Computed values

Formula & Space group & Case & Functional & Remark & Result \\
\hline
Cd$_{3}$BeTe$_{4}$ & P$\bar{4}$3m, #215 & (110) surface plane & band alignment (HSE06, as a correction to r²SCAN+rVV10) & - & band-edge margin for hydrogen production at pH 7 with the HSE06 hybrid functional 0.57 eV; band-edge overpotential for oxygen evolution χ(O₂) at pH 7 (HSE06) 0.46 eV; lower of the HER and OER driving forces at pH 7 for the most stable facet (HSE06) 0.46 eV \\
ZnAlSbTe & R3m, #160 & (11$\bar{2}$0) surface plane, against: water & band alignment (HSE06, as a correction to r²SCAN+rVV10) & - & band-edge margin for hydrogen production at pH 7 with the HSE06 hybrid functional 0.79 eV; band-edge overpotential for oxygen evolution χ(O₂) at pH 7 (HSE06) -0.06 eV; lower of the HER and OER driving forces at pH 7 for the most stable facet (HSE06) -0.06 eV \\
K2P3 & Fmmm & (111) surface & band alignment (HSE06, as a correction to r²SCAN+rVV10) & - & band-edge margin for hydrogen production at pH 7 with the HSE06 hybrid functional 2.39 eV; band-edge overpotential for oxygen evolution χ(O₂) at pH 7 (HSE06) -2.35 eV; lower of the HER and OER driving forces at pH 7 for the most stable facet (HSE06) -2.35 eV \\
MgS (magnesium sulfide) & F$\bar{4}$3m, #216 & (110) surface plane & band alignment (HSE06, as a correction to r²SCAN+rVV10) & - & band-edge margin for hydrogen production at pH 7 with the HSE06 hybrid functional 1.38 eV; band-edge overpotential for oxygen evolution χ(O₂) at pH 7 (HSE06) 1.97 eV; lower of the HER and OER driving forces at pH 7 for the most stable facet (HSE06) 1.38 eV \\
zinc-blende gallium phosphide & - & (110) surface plane & band alignment (HSE06, as a correction to r²SCAN+rVV10) & - & band-edge margin for hydrogen production at pH 7 with the HSE06 hybrid functional 0.52 eV; band-edge overpotential for oxygen evolution χ(O₂) at pH 7 (HSE06) 0.47 eV; lower of the HER and OER driving forces at pH 7 for the most stable facet (HSE06) 0.47 eV \\
SrCuScTe3 & Cmcm & (011) surface & band alignment (HSE06, as a correction to r²SCAN+rVV10) & - & band-edge margin for hydrogen production at pH 7 with the HSE06 hybrid functional -0.32 eV; band-edge overpotential for oxygen evolution χ(O₂) at pH 7 (HSE06) -0.14 eV; lower of the HER and OER driving forces at pH 7 for the most stable facet (HSE06) -0.32 eV \\
chalcopyrite CuBS$_{2}$ & - & (110) surface plane & band alignment (HSE06, as a correction to r²SCAN+rVV10) & - & band-edge margin for hydrogen production at pH 7 with the HSE06 hybrid functional 0.87 eV; band-edge overpotential for oxygen evolution χ(O₂) at pH 7 (HSE06) 0.64 eV; lower of the HER and OER driving forces at pH 7 for the most stable facet (HSE06) 0.64 eV \\
Hg$_{2}$ZnS$_{3}$ & Cmc2$_{1}$, #36 & (100) surface plane & band alignment (HSE06, as a correction to r²SCAN+rVV10) & - & band-edge margin for hydrogen production at pH 7 with the HSE06 hybrid functional -0.95 eV; band-edge overpotential for oxygen evolution χ(O₂) at pH 7 (HSE06) 1.01 eV; lower of the HER and OER driving forces at pH 7 for the most stable facet (HSE06) -0.95 eV \\
chalcopyrite AGSe & - & (110) surface plane & band alignment (HSE06, as a correction to r²SCAN+rVV10) & - & band-edge margin for hydrogen production at pH 7 with the HSE06 hybrid functional -0.56 eV; band-edge overpotential for oxygen evolution χ(O₂) at pH 7 (HSE06) 0.76 eV; lower of the HER and OER driving forces at pH 7 for the most stable facet (HSE06) -0.56 eV \\
SbSiTe₃(0001) surface & R-3, no. 148 & against: water & band alignment (HSE06, as a correction to r²SCAN+rVV10) & - & band-edge margin for hydrogen production at pH 7 with the HSE06 hybrid functional 0.11 eV; band-edge overpotential for oxygen evolution χ(O₂) at pH 7 (HSE06) -0.41 eV; limiting margin by which the HSE06 band edges straddle the water redox potentials at pH 7 -0.41 eV \\
cubic BaTiO3 & Pm-3m & (211) surface & band alignment (HSE06, as a correction to r²SCAN+rVV10) & the crystal distorts in a learned potential & band-edge margin for hydrogen production at pH 7 with the HSE06 hybrid functional 0.43 eV; band-edge overpotential for oxygen evolution χ(O₂) at pH 7 (HSE06) 1.58 eV; lower of the HER and OER driving forces at pH 7 for the most stable facet (HSE06) 0.43 eV \\
Cu$_{2}$BeSnTe$_{4}$ & I$\bar{4}$, #82 & (100) surface plane & band alignment (HSE06, as a correction to r²SCAN+rVV10) & a learned potential puts a cut that couldn't be used 0.11 J/m² lower & band-edge margin for hydrogen production at pH 7 with the HSE06 hybrid functional -0.55 eV; band-edge overpotential for oxygen evolution χ(O₂) at pH 7 (HSE06) 0.08 eV; lower of the HER and OER driving forces at pH 7 for the most stable facet (HSE06) -0.55 eV \\